Calculated properties

crystal	symmetry	case	functional	remark	energy of formation [eV/atom]
Hf5S8Se2	#12	freestanding sheet, 1 layer	PET-MAD-S 1.6+D3(BJ) (machine-learned potential)	-	-1.75
Hf2TiAl3	#194	-	HSE	doubtful: it includes the strain energy of another functional's geometry	-0.42
Cr12GaSn2	I4/m	-	OFR2	doubtful: it includes the strain energy of another functional's geometry	0.17
Cu2TaNb3Sb6	#42	-	WC	doubtful: it includes the strain energy of another functional's geometry	-0.12
SrCoZnP	P4/nmm	-	HSE	doubtful: it includes the strain energy of another functional's geometry	-0.45
Cu2NiAsS4	#121	-	r²SCAN	-	-0.28
ZrTi3Fe4H4	Fmm2	-	SOGGA11	-	-0.30
Ta5WTiC7	R3m	-	r2SCAN+D3(BJ)-ATM	-	-0.67
V2TaNb2C5	#12	-	r²SCAN	-	-0.63
In4Al4AsP5Sb2	P1	-	SevenNet-l3i5+D3(BJ) (machine-learned potential)	-	-0.28
Ge3SeTe2	P3m1	-	r²SCAN	-	-0.07
spinel cadmium indate	#227	-	TPSS	doubtful: it includes the strain energy of another functional's geometry	-1.49
In3GaAl2N6	#5	-	r2SCAN+D3(BJ)	-	-0.69
Zr2TiPtS8	#10	-	r2SCAN+rVV10	-	-1.39
Hf2TaTiO8	C222	-	optPBE-vdW	doubtful: it includes the strain energy of another functional's geometry	-3.41
Ag3AsS4	Pmn21	-	r²SCAN	-	-0.16
TaVO5	#62	-	HSE	doubtful: it includes the strain energy of another functional's geometry	-2.76
MgCd2ZnO4	#12	-	r²SCAN	-	-1.70
Rh2ZnIn2	#127	-	vdW-DF2	doubtful: it includes the strain energy of another functional's geometry	-0.14
Mn2AuC	#166	-	GGA-PBEsol	-	-0.05
SrPt3Si2	#191	-	PET-OMAD-S (machine-learned potential)	-	-0.90
M-type lutetium tantalate	-	-	SevenNet-l3i5 (machine-learned potential)	-	-3.28
NbSn2PtS8	P2/m	-	rVV10	-	-0.59
TiNi12Sb3	P4/mmm	-	GGA-PBEsol	-	-0.25
SnGeSiO6	P312	-	r2SCAN+rVV10	doubtful: it includes the strain energy of another functional's geometry	-2.30
Sc2Te3 (scandium(III) telluride)	#70	-	GGA-PBEsol	-	-1.23
SrAu2Sn2	#11	-	r2SCAN+SOC	doubtful: it includes the strain energy of another functional's geometry	-0.60
MoPt2Si3	Pmc21	-	revTPSS	doubtful: it includes the strain energy of another functional's geometry	-0.69
Sc2V2GeSi	#99	-	PET-OMat-S (machine-learned potential)	-	-0.63
Mo2S2SeTe	#12	-	rVV10	-	-0.66
Ag8CuIn5	#156	-	r²SCAN	-	0.08
ZrTi3Se8	#164	-	LDA	doubtful: it includes the strain energy of another functional's geometry	-1.16